First-principles data

When sphalerite (zinc monosulfide) is calculated with DD-RSH-CAM with spin-orbit coupling, the calculated bandgap energy is 4.05 eV. In experiments on ZnS (F-43m), the band gap is 3.6 eV (sphalerite, at Γ).
When interstitial Ag in PdSe in P42/mbc is calculated with a hydrogen-like model (on r2SCAN's band mass) (remark: a hydrogen-like estimate), the donor level below the CBM is 0.01 eV and the ionisation energy of the defect's deepest level with respect to the closer band edge is 0.01 eV.
When the (01-11) facet of Pt2In3 in P-3m1, No. 164 is calculated with RPBE (remark: on (01−11), next to In and Pt), the DFT-RPBE O2 dissociation barrier relative to the adsorbed molecule is 0.579 eV and the activation barrier Ea for dissociating gaseous O2 on the surface, calculated with the RPBE functional is 0.15 eV.
We ran HSE06 on ordered Mg0.75Hg0.25Te in P-43m, No. 215 and found that its enthalpy of formation is -0.85 eV atom⁻¹.